crystal, case, method, remark, initial-state contribution to the O 1s binding energy shift from the average over O atoms in the defect-free film [eV], initial-state O 1s core-level binding energy shift relative to the same atom in the defect-free structure [eV]
a-InGaZnO4, "O atom (neighbours Ga at 1.84 Å (which has 4 O), Zn at 1.91 Å (4 O), Zn at 1.91 Å (4 O); 3.47 Å from the defect) at an O vacancy holding one H (charge -1; as H on metal; the missing O was bonded to 2 Ga and 1 Zn; nearest metals In at 2.0 Å, In at 2.1 Å, In at 2.4 Å, Ga at 2.8 Å and Ga at 3.5 Å)", r2SCAN, "not checked against measurements; a learned potential made the glass; it may ionize in a larger cell; metals trap two of the electrons, and in HSE06 such forms are almost never as stable as charge +1; without the cell's charged background, about 0.2 eV higher per unit of positive charge; with the core hole its sign may differ", -0.49, -0.95